Simulation summary

With HSE06 on r2SCAN geometries, we obtain for an O atom (bonded to 1 Ga and 2 Zn; 1.81 Å from the defect) at interstitial H (charge +1; as a hydroxyl; nearest metals Zn at 2.3 Å, Zn at 2.6 Å, Zn at 2.6 Å, Zn at 2.7 Å and Ga at 2.8 Å) in a-InGaZnO4 (remark: such values missed their lab check; a learned potential made the glass; the sign means little, as η is near 1) a C_Q(¹⁷O) of -5.18 MHz.